- O at the Σ5 (001) twist boundary in face-centred cubic Cu, 1 solute atom per 0.64 nm²: PBEsol (remark: the same calculation in r2SCAN missed its lab check) segregation energy from an interstitial site in bulk Cu (negative if bound) (most stable site) -0.82 eV